Computed values

Compound  System  Functional  Remark  Binding energy offset of the aluminum 2p3/2 photoemission peak from the substrate's own peak [eV]
pristine AlN (10-10) facet  surface Al atom (bonded to 3 N, and to O of the adsorbate; level with the adsorbate-free surface's top heavy atom; Al-N 1.79 to 1.87 Å, Al-adsorbate O 2.02 Å; one of 2 alike) beside reacted dicobalt hexacarbonyl tert-butylacetylene (rearranged), coverage 0.59 per nm²  PBEsol ΔSCF on r2SCAN+rVV10 geometries  its lab check passed, but had no case like this; other products may be lower  0.71
amorphous Al2O3 with 7.2 F per nm²  surface Al atom (bonded to F and 4 O, and to N of the adsorbate; 1.7 Å below the adsorbate-free surface's top heavy atom) beside intact adsorbed SiMe2(NMe2)2, coverage 0.90 per nm²  HSE06 ΔSCF on r2SCAN+rVV10 geometries  its lab check passed, but had no case like this; one small patch, and a learned potential made the glass; the surface is metastable, as it has a lower form  0.58